{"compound": "Mg2YPd", "space_group": "Cmcm", "system": "gold atom occupying a palladium lattice site, 1 out of 6", "method": "AM05", "remark": "doubtful: it includes the strain energy of another functional's geometry", "substitution energy E_sub [eV]": -0.02}
{"compound": "Mg2AuGa2", "space_group": "C2/m", "system": "Li substituting for Au, 1 in 6", "method": "DFT (r2SCAN)", "substitution energy E_sub [eV]": 0.90}
{"compound": "beta1-Cu3Al", "space_group": "Fm-3m", "system": "Hf substituting for Al, 1 in 8", "method": "DFT (r2SCAN)", "substitution energy E_sub [eV]": 1.14}
{"compound": "Hf4SiN2", "space_group": "Cmcm", "system": "indium atom occupying a silicon lattice site, 1 out of 4", "method": "rev-vdW-DF2", "remark": "doubtful: it includes the strain energy of another functional's geometry", "substitution energy E_sub [eV]": 1.97}
{"compound": "CaPdAu", "space_group": "C2/m", "system": "copper atom occupying a gold lattice site, 1 out of 12", "method": "DFT (r2SCAN)", "substitution energy E_sub [eV]": 0.66}
{"compound": "Sc5Si6", "space_group": "P2/m", "system": "zirconium atom occupying a scandium lattice site (site 2 of 3), 1 out of 20", "method": "DFT-PBEsol", "substitution energy E_sub [eV]": -0.19}
{"compound": "Sc3VO7", "space_group": "C2221", "system": "molybdenum atom occupying a vanadium lattice site, 1 out of 4", "method": "hybrid DFT (HSE06)", "remark": "doubtful: it includes the strain energy of another functional's geometry", "substitution energy E_sub [eV]": 1.68}
{"compound": "Ag3P11", "space_group": "Cm", "system": "tin atom occupying a phosphorus lattice site (site 5 of 7), 1 out of 22", "method": "DFT (LDA)", "substitution energy E_sub [eV]": 0.75}
{"compound": "Au4In7Bi", "space_group": "P-43m", "system": "cadmium atom occupying an indium lattice site (site 1 of 3), 1 out of 14", "method": "DFT (r2SCAN)", "substitution energy E_sub [eV]": 0.04}
{"compound": "Nb2GaC MAX phase", "space_group": "P63/mmc", "system": "Mg substituting for Nb, 1 in 16", "method": "DFT (r2SCAN)", "substitution energy E_sub [eV]": 1.44}
{"compound": "TiMo2Ge6", "space_group": "C222", "system": "aluminum atom occupying a germanium lattice site (next to 5 Ge, 2 Mo and 3 Ti), 1 out of 24", "method": "DFT (r2SCAN)", "substitution energy E_sub [eV]": -0.59}
{"compound": "TaMoSiC3", "space_group": "P3m1", "system": "nitrogen atom occupying a carbon lattice site (next to 3 Mo and 1 Ta), 1 out of 12", "method": "DFT (r2SCAN)", "substitution energy E_sub [eV]": -1.54}
{"compound": "In2AlP3", "space_group": "Pm", "system": "germanium atom occupying an aluminum lattice site (site 2 of 2), 1 out of 4", "method": "r2SCAN+D3(BJ)-ATM", "substitution energy E_sub [eV]": 2.15}
{"compound": "Ir3Cu4Al3", "space_group": "P-1", "system": "Zn substituting for Cu (next to 4 Al, 4 Cu and 3 Ir), 1 in 12", "method": "DFT-PBEsol", "substitution energy E_sub [eV]": -0.12}
{"compound": "YSc2Al", "space_group": "P4/mmm", "system": "hafnium atom occupying an yttrium lattice site, 1 out of 8", "method": "DFT-PBEsol", "substitution energy E_sub [eV]": 0.04}
{"compound": "Hf3V2Se9Te", "space_group": "P3m1", "system": "gallium atom occupying a vanadium lattice site (next to 6 Se), 1 out of 6", "method": "PET-OMat-S (machine-learned potential)", "remark": "doubtful: it includes the strain energy of another functional's geometry", "substitution energy E_sub [eV]": 0.99}